MACE-MPA-0 (machine-learned potential) predicts that Ta₂AlLaO₈ (C2, no. 5) ((100) plane strained biaxially by +2%, remaining dimensions unchanged) has an E_strain of 8.401 meV atom⁻¹ and a half-trace of the in-plane stress tensor (compression negative) of 4.792 GPa.